{"formula": "MgCd2Hg2Te5", "sg": "No. 44", "case": "(0 1 0) surface plane, 9.2 Å film", "xc": "vdW-DF-C09", "calculated Eg^dir [eV]": 1.307}
{"formula": "La2PdAu3Ge4", "sg": "No. 99", "case": "In_{Au} (5-fold site), 1 in 12", "xc": "PET-MAD-S 1.6 (machine-learned potential)", "ΔE_sub [eV]": 0.93}
{"formula": "Cr2Mn", "sg": "P-3m1", "xc": "MACE-MPA-0 (machine-learned potential)", "cell volume per atom [A^3/atom]": 11.6}
{"formula": "Ti4SnC2P", "sg": "No. 187", "xc": "HSE06", "calculated bandgap [eV]": 0.00}
{"formula": "Pd8AuIn2", "sg": "No. 71", "xc": "PBEsol", "enthalpy of formation [eV/atom]": -0.26}
{"formula": "Sc5GaTe4", "sg": "I4/m", "case": "neutral Sc vacancy (next to 1 Ga and 5 Te), 30-atom cell", "xc": "HISS", "mean density of states in a window of roughly ±0.4 eV centred on EF [states/eV per atom]": 0.273}
{"formula": "Sc2VNi9", "sg": "No. 123", "case": "Nb_{V}, 1 in 4", "xc": "HSE06", "mean density of states in a window of roughly ±0.4 eV centred on EF [states/eV per atom]": 0.311}
{"formula": "Ge2C", "sg": "No. 119", "case": "N_{C}, 25% N", "xc": "vdW-DF3-opt1", "mean density of states in a window of roughly ±0.4 eV centred on EF [states/eV per atom]": 0.181}
{"formula": "AlB2-type TaB2", "sg": "No. 191", "case": "Cd_{Ta}, 1 in 24", "xc": "optB88-vdW", "mean density of states in a window of roughly ±0.4 eV centred on EF [states/eV per atom]": 0.312}
{"formula": "FeTi2O5", "sg": "P-1", "case": "N substituting for O (next to 2 Fe and 2 Ti), 1 in 20", "xc": "r2SCAN+rVV10", "ΔE_sub [eV]": 3.22}
{"formula": "Pb8S5Se3", "sg": "Pmm2", "case": "neutral Se vacancy (site 1 of 3), 32-atom cell", "xc": "r²SCAN", "average outward relaxation of the first-neighbor shell around the defect [Å]": -0.112, "largest displacement of a host atom [Å]": 0.124}
{"formula": "CsH2I", "sg": "No. 59", "xc": "mTASK", "median energy of optical transitions [eV]": 12.15}
{"formula": "PtCu6Zn", "sg": "No. 123", "case": "neutral V_{Cu} (site 1 of 2), 32-atom cell, from the pure elements", "xc": "PET-MAD-S 1.6 (machine-learned potential)", "E_f [eV]": 1.08}
{"formula": "Sn2BO3Br", "sg": "No. 150", "xc": "PBEsol", "remark": "doubtful", "CBM effective mass [m₀]": 0.89}
{"formula": "Ga2Al2NP3", "sg": "No. 156", "case": "neutral P_{Ga} (next to 1 N), 32-atom cell, from the pure elements", "xc": "PBEsol", "remark": "doubtful", "E_f [eV]": 1.75}
{"formula": "CaIrGaAl", "sg": "No. 160", "case": "(11-20) surface plane, 17.1 Å film", "xc": "PBEsol", "E_vac − EF [eV]": 4.09}